Calculated properties

r²SCAN+rVV10 run on MgO2 [Pa-3], Bi substituting for Mg, 1 in 16 finished: total spin moment per cell = 1 μB, maximum site-projected spin moment = 0.414 μB
r²SCAN+D3(BJ) run on baddeleyite-type hafnium oxide, Mg_Hf, 1 out of 8 finished: total spin moment per cell = 2 μB, maximum site-projected spin moment = 0.615 μB
DFT (PBEsol) run on spinel nickel germanate, Hf_Ni, 1 out of 8 finished: total spin moment per cell = 12.04 μB, maximum site-projected spin moment = 1.519 μB
PBEsol+D3(BJ) run on Sn2GeS2Se4, Bi_Sn in a sheet, 7.14% Bi substitution finished: total spin moment per cell = 1 μB, maximum site-projected spin moment = 0.143 μB
r2SCAN meta-GGA run on ReK3C4N4O2 [P-1, #2], neutral v_O, 28-atom simulation cell finished: total spin moment per cell = 2 μB
PBEsol+D3(BJ) run on Sn2S3Se [P3m1], Al substituting for Sn (next to 6 S), 1 in 8 (remark: doubtful) finished: total spin moment per cell = 0.004 μB, maximum site-projected spin moment = 0.001 μB
LDA+U+SOC run on calcium metavanadate [C2/m, #12], Sn_V, 1 out of 6 finished: total spin moment per cell = 0.996 μB, maximum site-projected spin moment = 0.585 μB, largest orbital moment magnitude on any atom = 0.001 μB
r²SCAN+rVV10 run on CoSc2Mg [P4/mmm, #123], Hf_Sc, 1 out of 16 finished: total spin moment per cell = 9.159 μB, maximum site-projected spin moment = 1.465 μB
r²SCAN+D3(BJ) run on MoSn2O6 [P42/mnm], F substituting for O (site 1 of 2), 1 in 24 finished: total spin moment per cell = 9 μB, maximum site-projected spin moment = 1.835 μB
DFT (PBEsol) run on MoLa2O6 [P2_1/c, #14], Nb_Mo, 1 out of 4 finished: total spin moment per cell = 1 μB, maximum site-projected spin moment = 0.176 μB
DFT (PBEsol) run on RhLiNa2H6 [P-3m1, #164], Ca_Na, 1 out of 6 (remark: doubtful) finished: total spin moment per cell = 0.099 μB, maximum site-projected spin moment = 0.008 μB
r²SCAN+rVV10 run on Fr2PdBr6 [Fm-3m], Co substituting for Pd, 1 in 4 finished: total spin moment per cell = 0.952 μB